Q: What does HISS give for NiAuAgIn in I-4m2?
A: The D(E) averaged from about 0.2 eV below to about 0.2 eV above EF is 0.339 states/eV per atom and the ⟨vF⟩ is 10.08 10⁵ m/s.

Q: What does GGA-PBEsol give for Na2TlTaSe4 in I-42m?
A: The E_form is -0.80 eV per atom.